* tetragonal RuBi$_{4}$Cl$_{2}$ (space group I4/m): LDA (remark: doubtful: it includes the strain energy of another functional's geometry) enthalpy of formation -0.44 eV per atom